lutetium bismuth oxide (LuBi3O6) in R-3, (11-20) slab by DFT (r2SCAN) → surface energy 0.25 J/m²
TaMn3 in P3m1, (01-12) surface by DFT (r2SCAN) → surface energy 2.56 J/m²
Mg-Pd compound Mg6Pd in Cmcm, (1 1 0) slab by DFT (r2SCAN) → surface energy 0.84 J/m²
MgAlSi in Pnma, (210) surface by DFT (r2SCAN) → surface energy 0.70 J/m²
Sr2Mn2CuAs2O2 in I-4m2, (001) surface by DFT (r2SCAN) → surface energy 1.08 J/m²
Ti2Si3 in Fmmm, (111) surface by DFT (r2SCAN) → surface energy 1.47 J/m²
yttrium iron boride (YFe5B2) in Immm, (1 2 1) slab by DFT (r2SCAN) → surface energy 2.32 J/m²
ordered SiTe0.5Se0.5 in Pm, (0 0 1) slab by DFT (PBEsol) → surface energy 0.24 J/m²
chalcopyrite ZnGeSb2 in I-42d, (1 0 1) slab by r²SCAN+rVV10 (remark: may be polar) → surface energy 0.76 J/m²
lanthanum zirconium sulfide (La2ZrS5) in Pnma, (0 0 1) slab by DFT (r2SCAN) → surface energy 0.55 J/m²
titanium tantalum carbide (Ti3Ta2C4) in P-3m1, (01-14) slab by DFT (r2SCAN) → surface energy 2.33 J/m²
stillwellite-type LaGeBO5 in P31, (10-10) slab by DFT (r2SCAN) → surface energy 0.99 J/m²
γ-Ni2SiO4, (3 1 0) slab by r²SCAN+U → surface energy 1.91 J/m²
alpha-berlinite (AlPO4), (01-12) slab by DFT (r2SCAN) → surface energy 0.97 J/m²
Sr-Ga-Al compound SrGa2Al2 in I4/mmm, (0 0 1) slab by DFT (r2SCAN) → surface energy 0.97 J/m²
InAsTe3 in P21/c, (1 0 1) slab by DFT (r2SCAN) (remark: perhaps lowered by a distortion) → surface energy 0.10 J/m²
Pd4Cu5Al in P-1, (201) surface by DFT (r2SCAN) → surface energy 1.57 J/m²
auricupride (Cu3Au), (1 1 1) slab by DFT (r2SCAN) → surface energy 1.33 J/m²
Cs2SiS3 in C2/m, (1 1 -1) slab by r²SCAN+rVV10 → surface energy 0.23 J/m²
tantalum niobium boride (Ta4NbB6) in Cmmm, (1 5 1) slab by DFT (r2SCAN) → surface energy 3.21 J/m²
Zr-Fe-Co compound ZrFeCo in Imma, (1 0 3) slab by DFT (r2SCAN) → surface energy 2.31 J/m²
hafnium oxide (Hf4O) in Cmce, (2 2 1) slab by DFT (r2SCAN) → surface energy 2.01 J/m²
potassium chromium telluride (K2Cr3Te6) in C2/m, (0 0 1) slab by r²SCAN+rVV10 → surface energy 0.36 J/m²
MAX-phase Nb2GaC, (10-11) slab by DFT (r2SCAN) → surface energy 2.25 J/m²
yttrium carbide (Y4C5) in Pbam, (2 1 0) slab by r²SCAN+rVV10 → surface energy 1.53 J/m²
Ti2TlC MAX phase, (0001) slab by DFT (r2SCAN) → surface energy 1.75 J/m²
Ga4SnAs2Se in I-42m, (1 0 3) slab by r²SCAN+rVV10 → surface energy 0.77 J/m²
Sc3Al2B2 in Cmmm, (010) surface by DFT (r2SCAN) → surface energy 1.55 J/m²
Cd-In compound Cd11In in I41/amd, (2 1 0) slab by DFT (r2SCAN) → surface energy 0.46 J/m²
Sc5GeSe5 in C2/m, (001) surface by DFT (r2SCAN) → surface energy 0.72 J/m²
niobium copper silicide (NbCuSi) in P4/nmm, (1 1 1) slab by DFT (r2SCAN) → surface energy 1.95 J/m²
MgMn2(PO4)2 in P21/c, (1 0 -2) slab by r²SCAN+U → surface energy 0.64 J/m²